DFT results

elpasolite Rb2NaAlF6 in Fm-3m was studied in DFT-HSE06, where its computed band gap E_g equals 9.6 eV.
ZnCuBS3 in Cc was studied in DFT-r2SCAN, where its mass density equals 4.12 g cm⁻³, its decomposition energy (negative if stable) equals 27 meV per atom and its cohesive energy of the solid equals 4.00 eV atom⁻¹.
Within DFT-r2SCAN, V3AlC in Pm-3m is found to have a bulk elastic modulus of 176 GPa.
VInI3 in R3c was studied in r2SCAN+U+rVV10, where its net spin moment equals 0.0 μB per atom.
Be2Ir5Hf in P4/mmm was studied in DFT-r2SCAN, where its mass density equals 18.38 g cm⁻³, its decomposition energy (negative if stable) equals 38 meV per atom, its cohesive energy of the solid equals 6.87 eV atom⁻¹ and its electronic density of states at the Fermi level N(E_F) equals 0.55 per eV per atom.
Tc2VSi in Fm-3m was studied in DFT-r2SCAN, where its mass density equals 8.67 g cm⁻³, its cohesive energy of the solid equals 6.06 eV atom⁻¹ and its electronic density of states at the Fermi level N(E_F) equals 0.47 per eV per atom.
Within DFT-r2SCAN, K2Li2SiO4 in P-1 is found to have a heat of formation of -2.4 eV atom⁻¹.
Within DFT-r2SCAN, Rb2PdI5 in Cmmm is found to have a mass density of 4.33 g cm⁻³, a decomposition energy (negative if stable) of 11 meV per atom and a cohesive energy of the solid of 2.46 eV atom⁻¹.
Within DFT-r2SCAN, Fe4Hf8B in Fd-3m is found to have a net spin moment of 0.0 μB per atom.
Within DFT-r2SCAN, Th2NaO3F3 in P3 is found to have a net spin moment of 0.0 μB per atom.
tin monoselenide in P3m1 was studied in vdW-DF-cx, where its computed monolayer E_g,dir − E_g equals 0.26 eV, its monolayer ionization potential equals 5.90 eV, its vacuum level difference across the freestanding monolayer equals 0.76 eV, its computed band gap increase from bulk to freestanding monolayer equals 2.25 eV and its net magnetic moment per unit area of a freestanding monolayer equals 0 μB per nm².
W3B8 in Fmmm was studied in DFT-r2SCAN, where its bulk elastic modulus equals 312 GPa.
TbNaS2 in R-3m was studied in r2SCAN+rVV10, where its average volume per atom equals 22 Å^3/atom.
Within r2SCAN+D4 with independent particles and HSE06's gap, at long wavelengths, ordered Se3Br1.5Cl0.5 in P1 (gap: HSE06, wavelength: 589, thickness: 500) is found to have a long-wavelength refractive index (IPA) of 2.95 and a long-wavelength birefringence in the independent-particle approximation of 0.563.
Within r2SCAN+rVV10, ordered Sr0.5Ca0.5Cu2S2 in P2/m is found to have a computed band gap E_g of 1.5 eV.
Within PBEsol+U+V, MnFeO4H2 in Fdd2 (element: Fe) is found to have a mean Hubbard parameter U from linear-response calculations of 6.04 eV, an average metal–ligand intersite Hubbard V from linear response of 0.94 eV and a d-orbital contribution to the valence band maximum from PBEsol+U+V of 20 %.
AuLi2F5 in C2/c (element: Au) was studied in r2SCAN, harmonic, where its r2SCAN-calculated lowest optical vibrational frequency at Γ (minus sign for imaginary modes) equals -28 cm⁻¹, its highest q = 0 phonon frequency from the analytic part of the r2SCAN dynamical matrix equals 656 cm⁻¹, its lowest r2SCAN vibrational frequency among modes that double the unit cell (negative for an imaginary mode) equals -23 cm⁻¹, its frequency of the leading phonon instability in r²SCAN (negative, 0 if no mode is unstable) equals -28 cm⁻¹ and its maximum phonon frequency (r2SCAN) equals 684 cm⁻¹.
AgFeSiO4 in I-4 was studied in r2SCAN+rVV10, where its mass density equals 4.41 g cm⁻³ and its cohesive energy of the solid equals 5.34 eV atom⁻¹.
Tl10Cd2Cs5 in C2/m was studied in r2SCAN+rVV10, where its net spin moment equals 0.0 μB per atom.
Within DFT-r2SCAN, Pr10Si6O22CN4 in P3 (remark: 4f moments left out) is found to have a net spin moment of 0.0 μB per atom.
chromium dioxide in Pa-3 was studied in DFT-r2SCAN, where its heat of formation equals -2.0 eV atom⁻¹. In the lab, CrO2 (P42/mnm) shows a formation enthalpy of -582 kJ/mol (298 K).
ferric sulfide in R-3c was studied in DFT-r2SCAN, where its max. atomic moment equals 3.42 μB, its magnetization equals 0.00 T and its energy by which FM order is favored over the best competing order equals -225 meV per magnetic atom.
ZnHfN2 in P3m1 was studied in r2SCAN+rVV10, where its mass density equals 9.44 g cm⁻³, its decomposition energy (negative if stable) equals -66 meV per atom and its cohesive energy of the solid equals 5.72 eV atom⁻¹.
BaGd2PtO5 in P4/mbm was studied in DFT-HSE06, where its computed smallest valence-to-conduction band separation at the same k-point equals 4.04 eV.
Within DFT-PBE, HfZnKF7 in Cmcm is found to have a mass density of 4.70 g cm⁻³, a decomposition energy (negative if stable) of 7 meV per atom and a cohesive energy of the solid of 4.82 eV atom⁻¹.
Lu5CsSe8 in C2/m was studied in r2SCAN+rVV10, where its net spin moment equals 0.0 μB per atom.
Within DFT-PBE, Ir7Ho2 in R-3m (remark: 4f moments left out) is found to have a net spin moment of 0.0 μB per atom.
Within r2SCAN+rVV10, Ni2In-type rubidium sulfide is found to have a shear modulus of 10 GPa and a modulus of elasticity of 26 GPa.
Sn3AuSr in I4mm was studied in DFT-r2SCAN, where its heat of formation equals -0.4 eV atom⁻¹.
Within DFT-r2SCAN, sodium yttrium fluoride in P3 is found to have a shear modulus of 45 GPa and a modulus of elasticity of 114 GPa.
lithium indium tungstate in P2/c (spin-restricted) was studied in r2SCANh, where its computed band gap E_g equals 4.6 eV.
zirconium dioxide in P4/n was studied in r2SCAN+rVV10, where its heat of formation equals -3.8 eV atom⁻¹. As measured, ZrO2 (α, monoclinic, P21/c) has a formation enthalpy of -263.04 kcal/mol (single crystal, 298.15 K).